Q: What does r2SCAN+rVV10 give for WCl6 on Si(111) terminated by one H atom per surface Si atom (adsorbed without dissociation, 0.87/nm²) (remark: the gap nearly closes, so it's sensitive to the cell and method)?
A: The minimum nonbonded Cl(ads)···H(surf) distance is 2.88 Å and the largest change in W-Cl bond length on adsorption is 0.015 Å.